Crystal	Symmetry	Method	Result
MgAg₆Sn₂	P4₂/mnm, #136	r²SCAN	cell volume per atom 18.9 Å^3/atom
Ba₂GaGe₃	Fmmm, #69	r²SCAN	Re εr at 633 nm wavelength 6.5; ε″(633 nm) 10
Na₃In₃RuO₈	R-3m, #166	r²SCAN	Bader volume averaged over Na sites 8.2 Å³; Bader volume averaged over In sites 12.2 Å³; Bader volume averaged over Ru sites 11.0 Å³; Bader volume averaged over O sites 15.0 Å³
ludlamite Fe₃(PO₄)₂·4H₂O	-	r²SCAN+U	calculated energy band gap 3.50 eV
Ti2PTe2	R-3m	r²SCAN+rVV10	imaginary dielectric function ε2 (interband only) at 0.5 eV 14; imaginary dielectric function ε2 (interband only) at 0.75 eV 11; imaginary dielectric function ε2 (interband only) at 1 eV 6.9; imaginary dielectric function ε2 (interband only) at 1.25 eV 10; imaginary dielectric function ε2 (interband only) at 1.5 eV 16; imaginary dielectric function ε2 (interband only) at 2 eV 17
GdCuZn₂	Cmcm, #63	r²SCAN	ΔEf -0.32 eV per atom
C₈H₈N₈S₂Zn	P-1, #2	r²SCAN+rVV10	H 1s orbital occupancy per atom 0.7; hydrogen 1s band centre (filled states only, valence band top at zero) -6.71 eV; S 3p orbital occupancy per atom 4.3; sulfur 3p band centre (filled states only, valence band top at zero) -1.66 eV
LaY₅Au₄	P4/mmm, #123	r²SCAN	bulk modulus B0 63 GPa
Mg₄Au₃As	R-3m, #166	r²SCAN	reflectance at 450 nm 65 %; reflectance at 550 nm 72 %; reflectance at 633 nm 77 %; reflectance at 650 nm 78 %
YZn4	I4/mmm	r²SCAN	Bader volume averaged over Y sites 16.7 Å³; Bader volume averaged over Zn sites 17.9 Å³
Ba2Mn5Ge4	C2/m	r²SCAN	worst-axis ρ0λ 137 ×10⁻¹⁶ Ω m²; degree of spin polarization of the current 3 %
Ca₆IrTe₂	P-62m, #189	r²SCAN+rVV10	Re εr at 633 nm wavelength 1.3; ε″(633 nm) 9.0
Sr₃Au₄	R-3, #148	r²SCAN	imaginary dielectric function ε2 (interband only) at 3 eV 7.8; imaginary dielectric function ε2 (interband only) at 5 eV 4.7
YRu₄B₄	P4₂/n, #86	r²SCAN	C16 6.0 GPa
CaLaY₂Bi₄	P2/m, #10	r²SCAN+rVV10	Re εr at 633 nm wavelength 5.7; ε″(633 nm) 8.5
Zn₂IrBr₈	C2/m, #12	r²SCAN+rVV10	cell volume per atom 26.4 Å^3/atom